Sr6Co5O15 (space group C2) / r2SCAN+U / rms vibrational amplitude of Sr in the a direction at 298 K: 0.087 Å / RMS atomic displacement (Sr, b axis, 298 K): 0.078 Å / √⟨u_c²⟩ of Sr at 298 K: 0.083 Å / rms vibrational amplitude of Co in the a direction at 298 K: 0.062 Å / RMS atomic displacement (Co, b axis, 298 K): 0.064 Å / √⟨u_c²⟩ of Co at 298 K: 0.065 Å
MnCaP2O7 (space group P-1, No. 2) / r2SCAN+U / rms vibrational amplitude of Ca in the a direction at 298 K: 0.112 Å / RMS atomic displacement (Ca, b axis, 298 K): 0.086 Å / √⟨u_c²⟩ of Ca at 298 K: 0.098 Å / rms vibrational amplitude of Mn in the a direction at 298 K: 0.086 Å / RMS atomic displacement (Mn, b axis, 298 K): 0.090 Å / √⟨u_c²⟩ of Mn at 298 K: 0.082 Å
rhabdophane-type NdPO4 / r²SCAN / √⟨u_c²⟩ of Nd at 298 K: 0.066 Å / Nd RMS displacement ⊥ c at 298 K: 0.078 Å / √⟨u_c²⟩ of P at 298 K: 0.061 Å / P RMS displacement ⊥ c at 298 K: 0.084 Å / √⟨u_c²⟩ of O at 298 K: 0.084 Å / O RMS displacement ⊥ c at 298 K: 0.107 Å
La3BO3N2 (space group Pnma, No. 62) / r²SCAN / rms vibrational amplitude of O in the a direction at 298 K: 0.085 Å / RMS atomic displacement (O, b axis, 298 K): 0.104 Å / √⟨u_c²⟩ of O at 298 K: 0.091 Å / rms vibrational amplitude of N in the a direction at 298 K: 0.086 Å / RMS atomic displacement (N, b axis, 298 K): 0.097 Å / √⟨u_c²⟩ of N at 298 K: 0.073 Å
AcBr3 (space group P63/m, No. 176) / r2SCAN+rVV10 / √⟨u_c²⟩ of Ac at 298 K: 0.095 Å / Ac RMS displacement ⊥ c at 298 K: 0.109 Å / √⟨u_c²⟩ of Br at 298 K: 0.115 Å / Br RMS displacement ⊥ c at 298 K: 0.120 Å
VNb3S6 (space group P6322, No. 182) / r²SCAN / √⟨u_c²⟩ of Nb at 298 K: 0.059 Å / Nb RMS displacement ⊥ c at 298 K: 0.056 Å / √⟨u_c²⟩ of V at 298 K: 0.060 Å / V RMS displacement ⊥ c at 298 K: 0.069 Å / √⟨u_c²⟩ of S at 298 K: 0.068 Å / S RMS displacement ⊥ c at 298 K: 0.067 Å
1T-ZrS2 / r2SCAN+rVV10 / √⟨u_c²⟩ of Zr at 298 K: 0.140 Å / Zr RMS displacement ⊥ c at 298 K: 0.080 Å / √⟨u_c²⟩ of S at 298 K: 0.111 Å / S RMS displacement ⊥ c at 298 K: 0.091 Å
BaYCuTe2Se (space group Cmcm) / r2SCAN+rVV10 / rms vibrational amplitude of Se in the a direction at 298 K: 0.094 Å / RMS atomic displacement (Se, b axis, 298 K): 0.100 Å / √⟨u_c²⟩ of Se at 298 K: 0.084 Å
RuB (space group P-6m2) / r²SCAN / √⟨u_c²⟩ of Ru at 298 K: 0.042 Å / Ru RMS displacement ⊥ c at 298 K: 0.045 Å / √⟨u_c²⟩ of B at 298 K: 0.062 Å / B RMS displacement ⊥ c at 298 K: 0.067 Å
TiRb2O3 (space group Cmce, No. 64) / r²SCAN / rms vibrational amplitude of Rb in the a direction at 298 K: 0.139 Å / RMS atomic displacement (Rb, b axis, 298 K): 0.135 Å / √⟨u_c²⟩ of Rb at 298 K: 0.133 Å / rms vibrational amplitude of Ti in the a direction at 298 K: 0.088 Å / RMS atomic displacement (Ti, b axis, 298 K): 0.106 Å / √⟨u_c²⟩ of Ti at 298 K: 0.094 Å
BeZnSi2N4 (space group I-4, No. 82) / r²SCAN / √⟨u_c²⟩ of N at 298 K: 0.057 Å / N RMS displacement ⊥ c at 298 K: 0.056 Å
AuKS (space group Cmcm, No. 63) / r2SCAN+rVV10 / rms vibrational amplitude of K in the a direction at 298 K: 0.168 Å / RMS atomic displacement (K, b axis, 298 K): 0.151 Å / √⟨u_c²⟩ of K at 298 K: 0.187 Å / rms vibrational amplitude of Au in the a direction at 298 K: 0.154 Å / RMS atomic displacement (Au, b axis, 298 K): 0.138 Å / √⟨u_c²⟩ of Au at 298 K: 0.149 Å
Rb2LuScS4 (space group P-3m1) / r2SCAN+rVV10 / √⟨u_c²⟩ of S at 298 K: 0.088 Å / S RMS displacement ⊥ c at 298 K: 0.086 Å
Al2CoCl8 (space group C2/c, No. 15) / r2SCAN+U+rVV10 / rms vibrational amplitude of Co in the a direction at 298 K: 0.154 Å / RMS atomic displacement (Co, b axis, 298 K): 0.152 Å / √⟨u_c²⟩ of Co at 298 K: 0.119 Å / rms vibrational amplitude of Al in the a direction at 298 K: 0.143 Å / RMS atomic displacement (Al, b axis, 298 K): 0.154 Å / √⟨u_c²⟩ of Al at 298 K: 0.120 Å
Ca3N2 (space group R-3c) / r²SCAN / √⟨u_c²⟩ of Ca at 298 K: 0.089 Å / Ca RMS displacement ⊥ c at 298 K: 0.086 Å / √⟨u_c²⟩ of N at 298 K: 0.093 Å / N RMS displacement ⊥ c at 298 K: 0.090 Å
BaCa2Y6O12 (space group P-6) / r²SCAN / √⟨u_c²⟩ of Ba at 298 K: 0.095 Å / Ba RMS displacement ⊥ c at 298 K: 0.098 Å / √⟨u_c²⟩ of Ca at 298 K: 0.091 Å / Ca RMS displacement ⊥ c at 298 K: 0.089 Å / √⟨u_c²⟩ of Y at 298 K: 0.061 Å / Y RMS displacement ⊥ c at 298 K: 0.069 Å
CoCaOS (space group P63mc, No. 186) / r²SCAN / √⟨u_c²⟩ of S at 298 K: 0.100 Å / S RMS displacement ⊥ c at 298 K: 0.086 Å
V4Ag2CaO12 (space group P4/nbm, No. 125) / r²SCAN / √⟨u_c²⟩ of Ag at 298 K: 0.108 Å / Ag RMS displacement ⊥ c at 298 K: 0.124 Å / √⟨u_c²⟩ of Ca at 298 K: 0.096 Å / Ca RMS displacement ⊥ c at 298 K: 0.092 Å / √⟨u_c²⟩ of V at 298 K: 0.089 Å / V RMS displacement ⊥ c at 298 K: 0.087 Å
CuZnRhF6 (space group P42nm) / r²SCAN / √⟨u_c²⟩ of Cu at 298 K: 0.089 Å / Cu RMS displacement ⊥ c at 298 K: 0.112 Å / √⟨u_c²⟩ of Zn at 298 K: 0.084 Å / Zn RMS displacement ⊥ c at 298 K: 0.097 Å / √⟨u_c²⟩ of Rh at 298 K: 0.074 Å / Rh RMS displacement ⊥ c at 298 K: 0.081 Å
cordierite (Al4Mg2Si5O18) / r²SCAN / rms vibrational amplitude of Si in the a direction at 298 K: 0.064 Å / RMS atomic displacement (Si, b axis, 298 K): 0.063 Å / √⟨u_c²⟩ of Si at 298 K: 0.067 Å / rms vibrational amplitude of O in the a direction at 298 K: 0.089 Å / RMS atomic displacement (O, b axis, 298 K): 0.087 Å / √⟨u_c²⟩ of O at 298 K: 0.096 Å
ordered CdSnSb0.5P1.5 (space group C2, No. 5) / r2SCAN+rVV10 / rms vibrational amplitude of Sb in the a direction at 298 K: 0.115 Å / RMS atomic displacement (Sb, b axis, 298 K): 0.107 Å / √⟨u_c²⟩ of Sb at 298 K: 0.111 Å / rms vibrational amplitude of P in the a direction at 298 K: 0.106 Å / RMS atomic displacement (P, b axis, 298 K): 0.106 Å / √⟨u_c²⟩ of P at 298 K: 0.106 Å
InCoTeO6 (space group P312, No. 149) / r2SCAN+U / √⟨u_c²⟩ of O at 298 K: 0.074 Å / O RMS displacement ⊥ c at 298 K: 0.068 Å
Sr2CuTe2F2 (space group P-4m2) / r²SCAN / √⟨u_c²⟩ of Sr at 298 K: 0.159 Å / Sr RMS displacement ⊥ c at 298 K: 0.098 Å / √⟨u_c²⟩ of Cu at 298 K: 0.139 Å / Cu RMS displacement ⊥ c at 298 K: 0.121 Å / √⟨u_c²⟩ of Te at 298 K: 0.127 Å / Te RMS displacement ⊥ c at 298 K: 0.113 Å
AlIn4AgSe8 (space group P-42m, No. 111) / r2SCAN+rVV10 / √⟨u_c²⟩ of Ag at 298 K: 0.196 Å / Ag RMS displacement ⊥ c at 298 K: 0.190 Å / √⟨u_c²⟩ of In at 298 K: 0.130 Å / In RMS displacement ⊥ c at 298 K: 0.116 Å / √⟨u_c²⟩ of Al at 298 K: 0.108 Å / Al RMS displacement ⊥ c at 298 K: 0.118 Å
Mg2BaSb2 (space group P-3m1, No. 164) / r2SCAN+rVV10 / √⟨u_c²⟩ of Ba at 298 K: 0.104 Å / Ba RMS displacement ⊥ c at 298 K: 0.104 Å / √⟨u_c²⟩ of Mg at 298 K: 0.108 Å / Mg RMS displacement ⊥ c at 298 K: 0.112 Å / √⟨u_c²⟩ of Sb at 298 K: 0.096 Å / Sb RMS displacement ⊥ c at 298 K: 0.096 Å
Sr2CuAs2O8 (space group C2/m, No. 12) / r²SCAN / rms vibrational amplitude of Sr in the a direction at 298 K: 0.091 Å / RMS atomic displacement (Sr, b axis, 298 K): 0.113 Å / √⟨u_c²⟩ of Sr at 298 K: 0.102 Å / rms vibrational amplitude of Cu in the a direction at 298 K: 0.083 Å / RMS atomic displacement (Cu, b axis, 298 K): 0.077 Å / √⟨u_c²⟩ of Cu at 298 K: 0.104 Å
CeLa2Cs2S6 (space group C2/m, No. 12) / r2SCAN+rVV10 / rms vibrational amplitude of Cs in the a direction at 298 K: 0.168 Å / RMS atomic displacement (Cs, b axis, 298 K): 0.170 Å / √⟨u_c²⟩ of Cs at 298 K: 0.126 Å / rms vibrational amplitude of La in the a direction at 298 K: 0.091 Å / RMS atomic displacement (La, b axis, 298 K): 0.090 Å / √⟨u_c²⟩ of La at 298 K: 0.129 Å
NiCaP2O7 (space group P-1, No. 2) / r2SCAN+U / rms vibrational amplitude of P in the a direction at 298 K: 0.071 Å / RMS atomic displacement (P, b axis, 298 K): 0.067 Å / √⟨u_c²⟩ of P at 298 K: 0.070 Å / rms vibrational amplitude of O in the a direction at 298 K: 0.091 Å / RMS atomic displacement (O, b axis, 298 K): 0.087 Å / √⟨u_c²⟩ of O at 298 K: 0.091 Å
Mn2Ba2OSe2F2 (space group I4/mmm, No. 139) / r²SCAN / √⟨u_c²⟩ of Ba at 298 K: 0.109 Å / Ba RMS displacement ⊥ c at 298 K: 0.088 Å / √⟨u_c²⟩ of Mn at 298 K: 0.130 Å / Mn RMS displacement ⊥ c at 298 K: 0.098 Å / √⟨u_c²⟩ of O at 298 K: 0.162 Å / O RMS displacement ⊥ c at 298 K: 0.086 Å
MoBaO4 (space group I41/amd, No. 141) / r²SCAN / √⟨u_c²⟩ of Ba at 298 K: 0.086 Å / Ba RMS displacement ⊥ c at 298 K: 0.134 Å / √⟨u_c²⟩ of Mo at 298 K: 0.084 Å / Mo RMS displacement ⊥ c at 298 K: 0.131 Å / √⟨u_c²⟩ of O at 298 K: 0.123 Å / O RMS displacement ⊥ c at 298 K: 0.169 Å
low-temperature Al11Mn4 / r²SCAN / rms vibrational amplitude of Mn in the a direction at 298 K: 0.066 Å / RMS atomic displacement (Mn, b axis, 298 K): 0.063 Å / √⟨u_c²⟩ of Mn at 298 K: 0.067 Å / rms vibrational amplitude of Al in the a direction at 298 K: 0.084 Å / RMS atomic displacement (Al, b axis, 298 K): 0.082 Å / √⟨u_c²⟩ of Al at 298 K: 0.085 Å
PdH2S4O14 (space group P21/c, No. 14) / r2SCAN+rVV10 / rms vibrational amplitude of Pd in the a direction at 298 K: 0.113 Å / RMS atomic displacement (Pd, b axis, 298 K): 0.104 Å / √⟨u_c²⟩ of Pd at 298 K: 0.108 Å / rms vibrational amplitude of H in the a direction at 298 K: 0.148 Å / RMS atomic displacement (H, b axis, 298 K): 0.184 Å / √⟨u_c²⟩ of H at 298 K: 0.205 Å